Simulation summary

Calculations on a neutral Zn-on-Ni antisite in beta1-NiZn (P4/mmm) (32-atom cell, Zn-rich) with PET-OMat-S (machine-learned potential) yield a ΔE_f of 0.07 eV.

Calculations on Cd₂Zn₃S₃Se₂ (R3m, #160) with DFT (PBE) yield a conduction-band effective mass of 0.13 m0.